Simulation summary

[DFT-PBEsol] (001) BiLaO4 surface (C2/c, no. 15), 4.1 Å thin film: ionization potential (IP) = 5.95 eV
[DFT (LDA)] Ga2Al5As7 (Imm2), neutral Al interstitial, 28-atom cell: calculated electronic gap between occupied and empty levels = 0.000 eV
[DFT-PBEsol] Al4Ni3Ru (Cmmm, no. 65), point defect Au_Ru, on 1 of 4 sublattice sites: mean density of states in a window of roughly ±0.4 eV centred on EF = 0.460 states/eV per atom
[TM] Nb5V (C2/m), (010) surface, 6.8 Å film: work function = 4.72 eV
[AM05] Zr4GaSb (P4/mcc), Hg substituting for Ga, 1 in 4 (remark: doubtful: it includes the strain energy of another functional's geometry): substitution energy = 0.97 eV
[MACE-MPA-0 (machine-learned potential)] Au2Nb5Zr (P-4m2, no. 115): GH = 61.67 GPa, aggregate Young's modulus Y (VRH) = 163.2 GPa, highest Γ-point phonon frequency of the simulation cell = 153.5 cm⁻¹, mixing energy relative to Nb3Au and Zr3Au in the Pm-3n structure = 19.55 meV per atom, VRH Poisson's ratio = 0.324, longitudinal acoustic velocity (polycrystalline average) = 4.675 km/s
[DFT (r2SCAN)] Y8Ru (P-62m), neutral Ru interstitial, 27-atom cell: mean density of states in a window of roughly ±0.4 eV centred on EF = 1.127 states/eV per atom
[DFT (r2SCAN)] Hf3Zr4VN8 (R-3m), neutral N vacancy (next to 3 Hf and 3 Zr), 32-atom cell: mean outward relaxation of the nearest neighbours around the defect = 0.035 Å, largest displacement magnitude among host-lattice atoms = 0.039 Å
[DFT-PBEsol] GaPtV (I4mm, no. 107): calculated band-gap energy = 0.00 eV
[HSE06+D3] STeW (Pmma, no. 51), atomically thin sheet, 1L: calculated smallest valence-to-conduction band gap at the same k-point = 1.826 eV
[DFT (LDA)] Pt3Ti, (100)-oriented film, approximately 8 Å thick, with Pd on the outermost Pt sites: work function = 4.57 eV
[PBEsol+SOC] (100) CoNi2Pt3 surface (C2/m, no. 12), 6.5 Å thin film (remark: doubtful: it includes the strain energy of another functional's geometry): E_surf = 1.95 J/m²
[hybrid DFT (HSE06)] (100) B2La3N4 surface (Immm, no. 71), 5.4 Å thin film (remark: doubtful: it includes the strain energy of another functional's geometry): E_surf = 1.30 J/m²
[DFT-PBEsol] (010) CoNi3Pt3 surface (Imm2, no. 44), 7.2 Å thin film: E_surf = 2.44 J/m²
[DFT (r2SCAN)] Ba8IrSr6 (R-3, no. 148), point defect Rb_Ba (12-fold site), on 1 of 16 sublattice sites: substitution energy = 0.33 eV
[MACE-MPA-0 (machine-learned potential)] As2OTi6 (C2/m, no. 12): bulk modulus K = 153 GPa